Computed values

compound  symmetry  theory  remark  result
Mn5 Nb1 Ni2 Ta4  C2/m  BEEF-vdW  doubtful: it includes the strain energy of another functional's geometry  enthalpy of mixing ΔH_mix from the R-3m end members Ta2Nb3Ni and Ta2Mn3Ni 22.98 meV/atom
Pt1 S6 Se1 Te1  Cm  rev-vdW-DF2  doubtful: it relaxed to a cell whose proportions differ from the given one's by over 8%  computed band gap Eg 0.46 eV